When Ca2MgBi2 (Cmc21) is calculated with HSE06, the calculated least direct gap is 1.01 eV. We ran r2SCAN on the (110) surface of copper germanide (Cu3Ge) (Pm-3m) and found that its surface energy is 1.2 J/m². We ran the study of a defect in HSE06 (with r2SCAN's lattice and size correction) on aluminum-site titanium (Ti_Al) in AlGa3N4 (Pm) and found that its defect's donor level by HSE06, below the conduction-band bottom is 0.69 eV and its defect's deepest level by HSE06, from the nearer band edge is 0.69 eV. When ZnTi3 (P63/mmc) (NSP calculation) is calculated with r2SCAN, the density is 5.38 g/cm³, the cohesive energy is 3.97 eV/atom and the states at Fermi level is 1.566 per eV per atom.